First-principles data

With HSE03, we obtain for Ta4W in R-3m a lowest optical phonon at the zone centre (negative if imaginary) of 129.1 cm⁻¹.
Calculations on ordered Ga0.25Sc0.25In0.5N in Cm (ε_biax = +2% in the (100) plane) with DFT (r2SCAN) yield an energy relative to the unstrained cell of 12.25 meV/atom and a mean in-plane stress, positive in tension of 8.186 GPa.